Compound  Space group  Functional  Theoretical smallest direct gap [eV]
NaLiZnSe2  P3m1  LDA  1.204
TaPO5  P4/nmm  rMS-RPBEl  4.536